First-principles data

a Sn<sub>5</sub>AuSe<sub>4</sub>(001) slab (I4/mmm) was studied in r2SCAN+rVV10, where its surface energy equals 0.33 J/m2.

Within DFT-r2SCAN, a lead titanium oxide(100) slab (Amm2) is found to have a surface energy of 0.82 J/m2.

The (1-12) surface of LaNi2SbO6 (P-1) was studied in r2SCAN+U+rVV10, where its surface energy equals 1.19 J/m2.

Within DFT-r2SCAN, a Cd<sub>2</sub>Ti<sub>4</sub>N(210) slab (Fd-3m) is found to have a surface energy of 1.40 J/m2.

Within DFT-r2SCAN, the (11-20) surface of Nd4TiSn3O14 (R-3m) is found to have a surface energy of 1.90 J/m2.

Within r2SCAN+rVV10, a Pb<sub>2</sub>K<sub>2</sub>Te<sub>3</sub>(100) slab (Pnma) is found to have a surface energy of 0.36 J/m2.

Within r2SCAN+rVV10, a HgMg<sub>2</sub>Te<sub>3</sub>(101) slab (Cc) is found to have a surface energy of 0.40 J/m2.

an AlNb<sub>6</sub>Sb(210) slab (Pm-3) was studied in DFT-r2SCAN, where its surface energy equals 2.12 J/m2.